DFT results

- hydroxyl-terminated α-Al2O3(0001) at a bridging OH coverage of 15.3 nm⁻², C atom (in CH4AlO; bonded to 3 H and Al) of the adsorbed product of the step O-AlMe2* + H2O → O-AlMe(OH)* + CH4 (earlier: AlMe3 monomer binds at O-H and loses Me as CH4), adsorbed at an areal density of 0.73/nm²: HSE06 ΔSCF on r²SCAN+rVV10 geometries (remark: its lab check passed, but had no case like this; the product may have lower forms) BE(C 1s) relative to E_vac of the surface prior to adsorption (single-line experimental calibration) 287.37 eV